With PBEsol, we obtain for Si: silicon with 3 Si added, in charge state +2, structure 4171a9 a relative energy (starting structure = 0) of -0.75 eV.